Computed values

crystal	symmetry	system	functional	result	observed
Cd2N	Pbcn	-	r2SCAN	density 7.830 g/cm³; mean distance to the nearest neighbour 2.340 Å; lattice constant a 5.240 Å; lattice constant b 6.621 Å; lattice constant c 5.840 Å; mean distance from the Cd site to its 3 nearest neighbours 2.344 Å	-
HfNb4Ta3	Cmmm	-	r2SCAN	density 12.28 g/cm³; mean distance to the nearest neighbour 2.855 Å	-
Co4Pd3Ni	Immm	-	r2SCAN	density 10.16 g/cm³; mean distance to the nearest neighbour 2.522 Å; lattice constant a 3.643 Å; lattice constant b 3.769 Å; lattice constant c 14.61 Å; mean distance from the Pd site to its 12 nearest neighbours 2.625 Å	-
Ba3Ga4Sn2	C2/m	-	r2SCAN	density 5.548 g/cm³; mean distance to the nearest neighbour 2.891 Å; lattice constant a 13.06 Å; lattice constant b 4.543 Å; lattice constant c 9.390 Å; β of the conventional cell 93.83 °	-
HIOSr	C2/m	-	r2SCAN	density 4.005 g/cm³; mean distance to the nearest neighbour 1.881 Å; lattice constant a 12.15 Å; lattice constant b 4.411 Å; lattice constant c 7.548 Å; β of the conventional cell 108.4 °	-
C6MoTaW4	P3m1	-	r2SCAN	density 11.71 g/cm³; mean distance to the nearest neighbour 2.000 Å; lattice constant a 3.159 Å; lattice constant c 17.80 Å; mean distance from the C site to its 4 nearest neighbours 2.048 Å	-
TiRh4Al5	P4/mmm	-	r2SCAN	density 7.151 g/cm³; mean distance to the nearest neighbour 2.593 Å; lattice constant a 2.955 Å; lattice constant c 15.81 Å; mean distance from the Ti site to its 12 nearest neighbours 2.863 Å	-
BeHgMgS3	Imm2	-	r2SCAN	density 4.431 g/cm³; mean distance to the nearest neighbour 2.320 Å; lattice constant a 3.794 Å; lattice constant b 3.822 Å; lattice constant c 17.06 Å; mean distance from the Mg site to its 4 nearest neighbours 2.419 Å	-
O2SSbZr4	P-6m2	-	r2SCAN	density 7.037 g/cm³; mean distance to the nearest neighbour 2.430 Å; lattice constant a 3.471 Å; lattice constant c 12.45 Å; mean distance from the O site to its 6 nearest neighbours 2.302 Å	-
V2Zr3S3Se7	P3m1	-	rev-vdW-DF2	density 5.155 g/cm³; mean distance to the nearest neighbour 2.580 Å; lattice constant a 3.600 Å; lattice constant c 29.41 Å; mean distance from the Zr site to its 6 nearest neighbours 2.649 Å	-
GaPt6Ta	P4/mmm	-	r2SCAN	density 19.19 g/cm³; mean distance to the nearest neighbour 2.773 Å; lattice constant a 3.954 Å; lattice constant c 7.864 Å; mean distance from the Ta site to its 12 nearest neighbours 2.776 Å	-
GaS	Pnnm	started as P21/c	PBEsol	density 4.216 g/cm³; lattice constant c 3.637 Å	GaS (hexagonal, P63/mmc): density 3.75 g/cm³
HfMnPt2	P4/mmm	-	PBEsol	density 16.96 g/cm³; mean distance to the nearest neighbour 2.778 Å; lattice constant a 3.956 Å; lattice constant c 3.902 Å; mean distance from the Hf site to its 12 nearest neighbours 2.785 Å	-
SnZn6	R-3m	-	r2SCAN	density 7.125 g/cm³; mean distance to the nearest neighbour 2.608 Å; lattice constant a 4.198 Å; lattice constant c 23.40 Å; mean distance from the Zn site to its 14 nearest neighbours 3.025 Å	-
ordered Mg0.4Cd0.6S	I-4m2	-	HSE06	density 3.729 g/cm³; mean distance to the nearest neighbour 2.492 Å; lattice constant a 4.105 Å; lattice constant c 28.87 Å; mean distance from the S site to its 4 nearest neighbours 2.510 Å	-
As4HgSc4Se	R3m	-	r2SCAN	density 4.409 g/cm³; mean distance to the nearest neighbour 2.611 Å; lattice constant a 4.340 Å; lattice constant c 52.57 Å; mean distance from the Sc site to its 4 nearest neighbours 2.636 Å	-